Computed values

compound	symmetry	system	experiment	functional	remark	result
InFe$_2$Si	P4/mmm	antiferromagnetic order between adjacent (100) planes	-	HSE06 hybrid DFT	doubtful: it includes the strain energy of another functional's geometry	ΔE relative to the FM-initialized calculation 42.23 meV per Fe atom
PbCO3	Pmmn	at 2 GPa	PbCO3 (Pnma) at ambient pressure: band gap 4.4 eV	revTPSS	-	theoretical band gap 3.31 eV
InAl$_5$P$_2$As$_4$	P3m1	-	-	r2SCAN meta-GGA	-	V/N 22.9 A^3/atom
Ni$_2$PtMnW$_2$	P4mm	(100)-plane biaxial strain: +1.6%, cell clamped out of plane	-	DFT (PBEsol)	-	mean nearest-neighbor separation 2.635 Å; shortest Ni–neighbor distance in the first coordination shell 2.617 Å; longest center-to-vertex distance in the Ni coordination polyhedron 2.700 Å